DFT results

Rh(100) slab with a SiF adsorbate layer, 1.16 nm² cell; rev-vdW-DF2 (remark: lies above a mixture of thinner and denser layers in rev-vdW-DF2); work function of the adsorbate-covered surface at 2.6 per nm²: 6.07 eV; average QTAIM (Bader) charge per adsorbate at 2.6 nm⁻²: 0.64 e